formula  symmetry  case  theory  remark  result
WSiC$_2$  P3m1  -  DFT-PBE  -  DOS near E$_F$ (about ±0.2 eV) 0.271 states/eV per atom; mean magnitude of the group velocity on the Fermi surface 4.555 10⁵ m/s; arithmetic mean of the Voigt and Reuss shear moduli 110.2 GPa; Young's modulus E in the Hill approximation 284.0 GPa; C11 398.5 GPa; C12 129.3 GPa
ZnSnO3  C2/m  (001) surface, 17.4 Å film  MACE-MPA-0 (machine-learned potential)  -  specific surface energy 0.6 J/m2
TaNbSi  -  (11-20) film, about 8 Å thick, with Ge for the outermost Si  DFT-PBE  -  average nearest-neighbor distance ⟨d$_{NN}$⟩ 2.514 Å; separation of the outermost nuclei along the surface normal 7.626 Å; separation between a replacement atom and the closest atom in the rest of the thin film 2.634 Å
K3TaNb2O9  Amm2  -  revTPSS  doubtful: it includes the strain energy of another functional's geometry  formation energy from the elements -2.5 eV/atom
K2PbPCl(100)  Cmmm, orthorhombic  6.5 Å film  SevenNet-l3i5 (machine-learned potential)  -  specific surface energy 0.1 J/m2
Mo4S3Te5  Cm  Cl substituting for S (site 3 of 3), 1 in 6  DFT (LDA)  doubtful  total magnetic moment per cell 0.000 Bohr magnetons; largest on-site spin moment 0.000 Bohr magnetons
Bi2O2S  Fmmm  neutral O vacancy, 25-atom cell, from the pure elements  DFT-PBEsol  -  E$_{form}$ 3.4 eV
ordered In$_{0.5}$Ga$_{0.5}$P$_{0.5}$Sb$_{0.5}$  R3m  Ti on the Ga site, 1/7 substitution  DFT-PBE  -  unit-cell edge length a 4.302 Å; length of lattice vector c 21.20 Å; ⟨d⟩ from the doped site to its 4 NNs 2.547 Å; atomic volume change ΔΩ/Ω$_0$ -0.289 %
ordered Mg$_{0.5}$Zn$_{0.5}$O  P3m1  (11$\bar{2}$0) slab, slab thickness = 4.9 Å  DFT (r2SCAN)  -  specific surface energy 1.4 J/m2
vacancy-ordered double perovskite rubidium hexachloroplatinate  -  neutral Cl vacancy defect, 36-atom cell, from the pure elements  DFT-PBE  -  E$_{form}$ 1.6 eV
alpha-LiGaO$_2$  R$\bar{3}$m  (11$\bar{2}$0) slab, slab thickness = 7.3 Å  DFT-PBEsol  -  E$_{vac}$ − E$_{VBM}$ 5.8 eV
HfSn3O8  C222  N substituting for O (site 3 of 3), 4.17% N  r²SCAN+rVV10  -  total magnetic moment per cell 1 Bohr magnetons; largest on-site spin moment 0.624 Bohr magnetons
ReGe$_2$  C2/m  (100) slab, slab thickness = 16.0 Å  DFT (r2SCAN)  -  computed E$_g$ 0.0 eV
ordered Ga$_{0.2}$Al$_{0.8}$P  R3m  (11$\bar{2}$0) slab, slab thickness = 7.7 Å  DFT-PBEsol  -  electron affinity (EA) 4.4 eV
InGa$_5$As$_6$  Cm  (010) slab, slab thickness = 18.6 Å  HSE06+D3(BJ)  doubtful: the result may owe much to the strain of another method's geometry  computed lowest direct band-gap energy E$_{dir}$ 1.236 eV
Pt$_2$Si$_3$C$_3$Sn$_2$  P3m1  B on the C site (next to 1 Si), 1/12 substitution  DFT-PBEsol  -  DOS near E$_F$ (about ±0.4 eV) 0.242 states/eV per atom
ordered Zr$_{0.5}$Ti$_{0.5}$GeSi  C2  (100) slab, slab thickness = 6.6 Å  PET-OMAD-S (machine-learned potential)  -  specific surface energy 1.7 J/m2
In  Im$\bar{3}$m  (110) slab, slab thickness = 7.9 Å  DFT-PBEsol  -  average nearest-neighbor distance ⟨d$_{NN}$⟩ 3.212 Å; distance between the top and bottom atomic planes of the slab 5.236 Å; closest atom–atom distance 3.212 Å
ordered Hf$_{0.25}$Zr$_{0.25}$Ti$_{0.5}$O$_2$  P$\bar{4}$m2  -  DFT-PBEsol  doubtful: it includes the strain energy of another functional's geometry  formation energy referenced to the P$\bar{4}$m2 phases of HfZr$_3$O$_8$ and HfTi$_3$O$_8$ 28.10 meV atom⁻¹
TiNb$_2$MoSi$_8$  C222  Bi on the Si site (next to 1 Mo, 2 Nb, 9 Si and 2 Ti), 6.25% Bi doping  optB88-vdW  -  DOS near E$_F$ (about ±0.4 eV) 0.389 states/eV per atom
HfSnS$_4$  Imma  (110) slab, slab thickness = 10.4 Å  PBE0@PBE  -  electron affinity (EA) 4.5 eV
ordered Na$_{0.5}$Li$_{0.5}$GeSiN$_3$  Cm  -  DFT (LDA)  -  mean atomic volume 11 Å³ per atom
Ti4C3N  Pm-3m  S substituting for N, 1 in 4  DFT-PBEsol  -  ΔE$_{sub}$ 2.1 eV
GeSiN$_2$O  Cc  (010) slab, slab thickness = 11.2 Å  DFT (LDA)  -  average nearest-neighbor distance ⟨d$_{NN}$⟩ 1.686 Å; distance between the top and bottom atomic planes of the slab 9.923 Å; closest atom–atom distance 1.613 Å